DFT results

| crystal | space group | case | method | remark | a_iso(²⁷Al) [MHz] | ²⁷Al anisotropic hyperfine constant b (A∥ = a + 2b) [MHz] |
|---|---|---|---|---|---|---|
| wurtzite AlN | P63mc | Ca on Al's site next to Ca on Al's site, charge +1, spin 3/2, about C1 symmetry, nucleus: Al with 4 N at 1.86 to 1.89 Å, 1.86 Å from the atom with the most spin | PBEsol on HSE06 geometries | the ground state is unsure; the isotropic part lacks core polarization | -7.28 | 0.24 |